## a-HfO2 dosed with 0.8 HCl per nm², starting from the bare surface, recoil ejection of HfCl from the surface, 1.19 nm² cell, 0 K, one simulation of a 25.37 eV kick along the outward normal to the whole HfCl unit, which is anchored by 5 Hf-O bonds and whose Hf sits 2.21 Å below the top atom
r2SCAN molecular dynamics results
remark: may be off, as the trajectory didn't conserve energy well; a learned potential made the glass
increase in potential energy at t = 98.8 fs: 12.54 eV
increase in potential energy at t = 118.3 fs: 13.34 eV
increase in potential energy at t = 140.8 fs: 12.67 eV
increase in potential energy at t = 163.3 fs: 14.56 eV
increase in potential energy at t = 188.8 fs: 14.81 eV
increase in potential energy at t = 214.3 fs: 15.77 eV